First-principles data

According to r²SCAN+rVV10, Pb$_{4}$Bi$_{3}$ [R-3] has a mass density of 10.89 g cm⁻³, a formation energy ΔE$_{cp}$ relative to the most competing phases of 21 meV atom⁻¹, an atomization energy per atom of 2.84 eV atom⁻¹ and an electronic density of states at the Fermi level N(E$_{F}$) of 0.43 per eV per atom.